DFT results

La3Al (I4/mmm) was studied in DFT-PBE, where its volume equals 31 Å3/atom.
HgCr2Se4 (Fd-3m) was studied in DFT-r2SCAN, where its ΔE_f equals -0.7 eV per atom.
Cs2 F2 Fe1 O4 S1 (No. 4) was studied in r2SCAN+U, where its maximum local magnetic moment equals 3.33 Bohr magnetons, its magnetisation μ_0M equals 0.00 T and its energy gain of the FM state over the most stable alternative spin configuration equals -3 meV per magnetic atom.
Within DFT-r2SCAN, P4S5I2 (P1) is found to have a volume of 34 Å3/atom.
titania (TiO2) (No. 139) was studied in DFT-r2SCAN, where its ΔE_f equals -3.2 eV per atom. In the lab, TiO2 (rutile, P42/mnm) shows a formation enthalpy of -912 kJ/mol (298 K).
GdTiTeI5 (P1) was studied in DFT-r2SCAN, where its calculated energy gap equals 1.2 eV.
Within r2SCAN+U, Cr3 Lu5 O12 (No. 14) is found to have a ΔE_f of -3.3 eV per atom.
BaLaInO4 (P21) was studied in DFT-r2SCAN, where its volume equals 16 Å3/atom.